LDA gives polar orthorhombic (Pca21) HfO2 with Sc on 3.12% of the cation sites and Ta on 3.12% of the cation sites (stress-free, one quasi-random Hf30ScTaO64 cell, single domain, axis 1 the long one and 3 along the polarization as counted from fluorite) (remark: not checked against measurements) a piezoelectric constant d33 of -2.5 pm/V, a piezoelectric constant d31 of -1.6 pm/V, a piezoelectric constant d32 of -1.8 pm/V, a piezoelectric constant d15 of -1.7 pm/V, a piezoelectric constant d24 of 7.4 pm/V and a piezoelectric constant d33,f of a clamped film (along c) of -3.61 pm/V.

r²SCAN predicts that wurtzite-structure Al0.75Sc0.25N with 12.5% cation-site occupancy by titanium and 4.17% charge-compensating metal-site vacancies (no applied stress, one SQS realization with cell contents Al28Sc12Ti6N48, uniformly poled (one domain)) (remark: the same calculation in r2SCAN+rVV10 missed its lab check; uncertain, as one strain is very soft; functionals disagree widely) has a piezoelectric constant d33 of 46.4 pm/V.

PBEsol gives Mg-doped wurtzite ZnO with Mg on 50% of cation sites (no applied stress, one SQS realization with cell contents Zn24Mg24O48, uniformly poled (one domain)) (remark: the same calculation in r2SCAN+rVV10 missed its lab check) a piezoelectric constant d33 of 17.3 pm/V, a piezoelectric constant d31 of -7.7 pm/V, a piezoelectric constant d15 of -10.4 pm/V and a piezoelectric constant d33,f of a clamped film (along c) of 8.50 pm/V.

HSE06 predicts that wurtzite AlN with Li on 8.33% of the cation sites and P on 8.33% of the cation sites (stress-free, one quasi-random Al40Li4P4N48 cell, single domain) (remark: the same calculation in r2SCAN+rVV10 missed its lab check) has a piezoelectric constant d33 of 6.0 pm/V, a piezoelectric constant d31 of -2.4 pm/V, a piezoelectric constant d15 of -2.5 pm/V and a piezoelectric constant d33,f of a clamped film (along c) of 4.31 pm/V.

r²SCAN+rVV10 predicts that Sc-doped wurtzite AlN with Sc on 16.7% of cation sites (no applied stress, one SQS realization with cell contents Al40Sc8N48, uniformly poled (one domain)) has a piezoelectric constant d33 of 10.5 pm/V, a piezoelectric constant d31 of -4.0 pm/V, a piezoelectric constant d15 of -2.6 pm/V and a piezoelectric constant d33,f of a clamped film (along c) of 6.98 pm/V.

HSE06 predicts that wurtzite-type Al0.67Sc0.33N substituted with zinc on 18.8% of the cation sites and compensating nitrogen vacancies on 6.25% of the nitrogen sites (no applied stress, one SQS realization with cell contents Al23Sc16Zn9N45, uniformly poled (one domain)) (remark: the same calculation in r2SCAN+rVV10 missed its lab check) has a piezoelectric constant d33 of 27.8 pm/V, a piezoelectric constant d31 of -9.5 pm/V, a piezoelectric constant d15 of -1.8 pm/V and a piezoelectric constant d33,f of a clamped film (along c) of 14.60 pm/V.

PBEsol gives wurtzite AlN alloyed with Zn and V at 4.17% and 2.08% of the cation sites, respectively (no applied stress, one SQS realization with cell contents Al45Zn2VN48, uniformly poled (one domain)) (remark: the same calculation in r2SCAN+rVV10 missed its lab check) a piezoelectric constant d33 of 6.4 pm/V, a piezoelectric constant d31 of -2.6 pm/V, a piezoelectric constant d15 of -3.0 pm/V and a piezoelectric constant d33,f of a clamped film (along c) of 4.68 pm/V.

LDA predicts that wurtzite-structure AlN with an overall cation-site La fraction of 8.33% and the dopants filling adjacent cation layers along c in turn (monodomain state, Al44La4N48 cell at its equilibrium lattice parameters) (remark: the same calculation in r2SCAN+rVV10 missed its lab check) has a piezoelectric constant d33 of 8.0 pm/V, a piezoelectric constant d31 of -3.3 pm/V, a piezoelectric constant d15 of -6.7 pm/V and a piezoelectric constant d33,f of a clamped film (along c) of 5.65 pm/V.

LDA predicts that polar orthorhombic (Pca21) HfO2 with Y on 6.25% of the cation sites, Sc on 6.25% of the cation sites and compensating vacancies on 3.12% of the O sites (stress-free, one quasi-random Hf28Y2Sc2O62 cell, single domain, axis 1 the long one and 3 along the polarization as counted from fluorite) (remark: not checked against measurements) has a piezoelectric constant d33 of -2.1 pm/V, a piezoelectric constant d31 of 0.2 pm/V, a piezoelectric constant d32 of -2.3 pm/V, a piezoelectric constant d15 of 0.5 pm/V, a piezoelectric constant d24 of 8.5 pm/V and a piezoelectric constant d33,f of a clamped film (along c) of -2.86 pm/V.

r²SCAN gives Ce-alloyed polar Pca2₁ HfO2 with Ce on 25% of cation sites (at zero stress, single quasirandom Hf24Ce8O64 supercell without domain walls, tensor axes: 1 long axis, 3 along P (P = 0 in fluorite)) (remark: not checked against measurements) a piezoelectric constant d33 of -1.9 pm/V, a piezoelectric constant d31 of -2.6 pm/V, a piezoelectric constant d32 of -1.4 pm/V, a piezoelectric constant d15 of -2.1 pm/V, a piezoelectric constant d24 of 8.1 pm/V and a piezoelectric constant d33,f of a clamped film (along c) of -3.26 pm/V.

r²SCAN+rVV10 gives La-doped wurtzite AlN with La on 16.7% of cation sites (no applied stress, one SQS realization with cell contents Al40La8N48, uniformly poled (one domain)) (remark: this method missed its lab check) a piezoelectric constant d33 of 5.7 pm/V, a piezoelectric constant d31 of -2.8 pm/V, a piezoelectric constant d15 of -7.2 pm/V and a piezoelectric constant d33,f of a clamped film (along c) of 3.78 pm/V.

r²SCAN gives o-Hf0.75Zr0.25O2 (Pca2₁, polar) with 4.69% of O sites vacant and uncompensated (at zero stress, single quasirandom Hf24Zr8O61 supercell without domain walls, tensor axes: 1 long axis, 3 along P (P = 0 in fluorite)) (remark: not checked against measurements) a piezoelectric constant d33 of -2.9 pm/V, a piezoelectric constant d31 of -2.6 pm/V, a piezoelectric constant d32 of -1.8 pm/V, a piezoelectric constant d15 of -2.6 pm/V, a piezoelectric constant d24 of 7.0 pm/V and a piezoelectric constant d33,f of a clamped film (along c) of -4.24 pm/V.

r²SCAN+rVV10 gives Pca2₁ ZrO2 with 3.12% Mn on cation sites, compensated by vacancies on 1.56% of O sites (at zero stress, single quasirandom Zr31MnO63 supercell without domain walls, tensor axes: 1 long axis, 3 along P (P = 0 in fluorite)) (remark: not checked against measurements) a piezoelectric constant d33 of -2.2 pm/V, a piezoelectric constant d31 of -2.1 pm/V, a piezoelectric constant d32 of -3.4 pm/V, a piezoelectric constant d15 of -2.8 pm/V, a piezoelectric constant d24 of 8.6 pm/V and a piezoelectric constant d33,f of a clamped film (along c) of -3.99 pm/V.

r²SCAN predicts that wurtzite Al0.75Sc0.25N with Lu on 2.08% of the cation sites (stress-free, one quasi-random Al35Sc12LuN48 cell, single domain) (remark: the same calculation in r2SCAN+rVV10 missed its lab check) has a piezoelectric constant d33 of 14.2 pm/V, a piezoelectric constant d31 of -5.3 pm/V, a piezoelectric constant d15 of -2.6 pm/V and a piezoelectric constant d33,f of a clamped film (along c) of 8.75 pm/V.

HSE06 gives Pca2₁ Hf0.5Zr0.5O2 with 9.38% Ni on cation sites, compensated by vacancies on 4.69% of O sites (at zero stress, single quasirandom Zr15Hf14Ni3O61 supercell without domain walls, tensor axes: 1 long axis, 3 along P (P = 0 in fluorite)) (remark: not checked against measurements) a piezoelectric constant d33 of -1.0 pm/V, a piezoelectric constant d31 of -0.5 pm/V, a piezoelectric constant d32 of -1.4 pm/V, a piezoelectric constant d15 of 0.6 pm/V, a piezoelectric constant d24 of 16.8 pm/V and a piezoelectric constant d33,f of a clamped film (along c) of -1.81 pm/V.

r²SCAN+rVV10 gives wurtzite-structure Al0.67Sc0.33N with 18.8% cation-site occupancy by germanium and 6.25% charge-compensating metal-site vacancies (no applied stress, one SQS realization with cell contents Al20Sc16Ge9N48, uniformly poled (one domain)) (remark: this method missed its lab check) a piezoelectric constant d33 of 20.8 pm/V, a piezoelectric constant d31 of -7.1 pm/V, a piezoelectric constant d15 of -2.4 pm/V and a piezoelectric constant d33,f of a clamped film (along c) of 12.77 pm/V.